DFT results

Crystal & Space group & Method & Result \\
\hline
cesium neodymium zinc telluride CsNdZnTe3 & Cmcm & r2SCAN+rVV10 & cesium electric field gradient (V_zz) 2.46 ×10²¹ V/m²; electric field gradient asymmetry η at the cesium nucleus 0.66; Cs NQCC (absolute value) 0.204 MHz; highest pure quadrupole resonance frequency of cesium 0.042 MHz; zinc electric field gradient (V_zz) -3.02 ×10²¹ V/m²; electric field gradient asymmetry η at the zinc nucleus 0.47 \\
B3N3H6Cl6 & Pnma & HSE & computed min. direct gap 7.39 eV; computed band gap in the presence of spin-orbit coupling 7.39 eV \\